First-principles data

crystal & system & theory & remark & result \\
\hline
4H-SiC(0001) passivated with one OH group per surface silicon & band of the rock of CH3 bonded to Si (mixed with the Si-O stretch of OH bonded to Si; the highest in wavenumber of 3 such; 3 modes per cell) at the reacting site after the step O-H* + SiMe3(NMe2) → O-SiMe3* + HNMe2, computational cell 1.0 nm² in area & r2SCAN+rVV10 & not checked against measurements; an idealized termination; the product may have lower forms & infrared band strength per cell for out-of-plane polarisation 23 km/mol \\
Cu_Al at the CSL interface between NiAl(110) and wurtzite AlN(000-1) with N termination of the AlN & 1 solute per 0.93 nm², 8:11 surface unit cell match, twist angle 12.4°, AlN strain 3.7% and -2.7% & r2SCAN meta-GGA & not checked against measurements; an idealized interface, with no sites tried inside the AlN & lowest segregation energy, referenced to a substitutional site in bulk NiAl (negative values favour segregation) -0.32 eV \\
dissociation of adsorbed SiH₂I₂ into adsorbed SiHI₂ and H on PF₃-precovered Ni/Si-terminated NiSi(111) (2.6 PF₃/nm²) & slab area 1.16 × 10⁻¹⁴ cm² per cell & harmonic transition-state theory on RPBE//rev-vdW-DF2 & the barrier may be too high, as the path starts above the reactants' lowest state; the layer rearranges into a higher form than its reference, and a lower one may exist; any barrier to entering the layer is left out & log10(reaction probability per collision from the gas) at 300 °C, site blocking by the layer ignored -17.7 \\
the reaction Ru(dmbd)(CO)3* → Ru(CO)3* + dmbd* on Ru(0001) precovered with 3.8 CO per nm² & 1.59 nm² cell, dmbd: 2,3-dimethylbutadiene & harmonic transition-state theory on r2SCAN+rVV10//rev-vdW-DF2 & the same calculation in rev-vdW-DF2 missed its lab check on clean surfaces' barriers; a ligand is bound by another atom than usual; an adsorbed state may be short-lived; the barrier may be far too high, as the top wasn't joined to the reactant; no saddle, as the path falls straight to the products; may be too fast, as any rise to the separated fragments isn't counted & log10 of the forward rate coefficient in s⁻¹ at 200 °C 5.6; log10 of the forward rate coefficient in s⁻¹ at 300 °C 7.0; log10 of the forward rate coefficient in s⁻¹ at 400 °C 8.0 \\